Simulation summary

* oxygen loss from adsorbed MoO2I2 (MoO2I2* → MoOI2* + O*) on the Mo/Si-terminated (110) slab of tetragonal MoSi2: RPBE//rev-vdW-DF2 (remark: this method puts whole depositions too far uphill) Δ_rE for separately adsorbed species -0.19 eV
* fluorinated monoclinic HfO2(-111), with 18.3 F per nm², after adding 3.1 HF per nm², one impact of a neutral 25 eV Ar atom, along the normal, straight-in line passing 1.60 Å from F (z = −2.5 Å) and 0.76 Å from F (z = −3.6 Å), z from the top, slab at 0 K: r2SCAN molecular dynamics (remark: not checked against measurements; the total energy wasn't well conserved; one trajectory, not a mean) final kinetic energy of the scattered Ar atom 2.07 eV, reflected Ar energy as a percentage of its incident energy 8.3 %
* amorphous Si2N2O with 1.7 NH2, 3.4 OH and 3.4 NH per nm², etch step (*N)(*O)2Si(NH2) + HF(g) + HF(g) → (*N)(*O)SiF(NH2) + *OH + HF(g) (HF breaking the Si-O back bond, with a second HF as the proton's relay), at the Si that starts bonded to O at 1.63, O at 1.64, N at 1.71 and N at 1.72 Å, whose 1.63 Å bond breaks, 1.18 nm² cell: rev-vdW-DF2//r2SCAN+rVV10 (remark: not checked against measurements; a better way to the gas may need less; its edge-sharing tetrahedra may be unusually reactive; one patch of a glass that a learned potential made; one site of one small amorphous model; the surface is metastable, as it has a lower form) desorption energy of the gas-phase product 0.65 eV
* TiB2 (space group P6/mmm), interstitial F, under 1 bar each of HF and H2, if no compound forms: RPBE on rescaled r2SCAN geometries (remark: not checked against measurements) log10 of the equilibrium concentration of dissolved F in atoms per host atom at 100 °C -97.0, log10 of the equilibrium concentration of dissolved F in atoms per host atom at 400 °C -56.0, log10 of the equilibrium concentration of dissolved F in atoms per host atom at 800 °C -36.9
* gas-phase protolysis of the vanadium complex V(N(CH3)2)4 by CH3OH to give V(N(CH3)2)3(CH3O) + HN(CH3)2: transition-state theory with Eckart tunneling on ωB97M-V//ωB97X-D3(BJ) (remark: this method missed its lab check on rates) log10 of the per-collision reaction probability at 100 °C in the high-pressure limit -7.8, log10 of the per-collision reaction probability at 200 °C in the high-pressure limit -7.4, log10 of the per-collision reaction probability at 300 °C in the high-pressure limit -7.1, log10 of the per-collision reaction probability at 400 °C in the high-pressure limit -6.9
* zirconium (space group P63/mmc), interstitial B, energetically preferred site, surrounded by 6 Zr, B chemical potential set by rhombohedral α-B: RPBE on rescaled r2SCAN geometries (remark: the same calculation in r2SCAN missed its lab check on heats of solution) solution energy without ZPE correction -0.58 eV
* gaseous P(NHMe)3, name: tris(methylamino)phosphine: binary-encounter-Bethe (BEB) theory on Hartree-Fock orbitals with an ωB97M-V threshold (remark: not checked against measurements) total electron impact ionisation cross-section at 8 eV 0.0169 Å², total electron impact ionisation cross-section at 10 eV 0.515 Å², total electron impact ionisation cross-section at 12 eV 1.31 Å², total electron impact ionisation cross-section at 15 eV 2.92 Å², total electron impact ionisation cross-section at 20 eV 6.67 Å², total electron impact ionisation cross-section at 30 eV 12.5 Å²
* amorphous In-Ga-Zn oxide (In:Ga:Zn = 2:3:1), O atom (bonded to 2 In and 2 Ga; 3.64 Å from the defect) at interstitial H (charge +1; as a hydroxyl; nearest metals In at 2.5 Å, In at 2.6 Å, In at 2.8 Å, In at 2.9 Å and Ga at 3.1 Å): DFT-r2SCAN (remark: such values missed their lab check; a learned potential made the glass) ¹⁷O quadrupolar coupling constant C_Q 2.11 MHz, quadrupolar asymmetry parameter η_Q 0.28
* ferroelectric LN (space group R3c), Re-for-Li substitution: DFT-r2SCAN minimum Re–O interatomic distance in charge state +6 1.80 angstrom, off-center displacement of Re (charge state +6) 0.12 angstrom, minimum Re–O interatomic distance in charge state +5 1.79 angstrom, off-center displacement of Re (charge state +5) 0.12 angstrom, minimum Re–O interatomic distance in charge state +4 1.88 angstrom, off-center displacement of Re (charge state +4) 0.14 angstrom
* initially bare MgO(100), after adsorbing 2.8 HBr per nm², removal of one surface atom as MgBr2(g), 1.41 nm² cell: HSE06//r2SCAN+rVV10 (remark: not checked against measurements; a rebuilt layer, which a real surface needn't reach; an upper bound) lowest-energy removal cost among the sites examined, any ligands taken off the surface 1.89 eV
* non-crystalline In–Ga–Zn oxide with [In]:[Ga]:[Zn] = 4:1:1, O atom (bonded to 3 In and 1 Zn at 1.95 to 2.25 Å), pristine, quenched model 5: LAK on r2SCAN geometries (remark: such values missed their lab check; a learned potential made the glass) ¹⁷O quadrupolar coupling constant C_Q 4.34 MHz
* the reaction SiH3N(CH3)2* → SiH2N(CH3)2* + H* on Si-terminated MnP-type RhSi(011) (axes b < a < c) precovered with 3.8 PF3 per nm², 1.58 nm² cell: rev-vdW-DF2 (remark: this method missed its lab check on clean surfaces' barriers; the layer rearranges into a higher form than its reference, and a lower one may exist; an adsorbed state may be short-lived; it may split as it lands) intrinsic activation energy of the surface step, from the adsorbed reactant 0.03 eV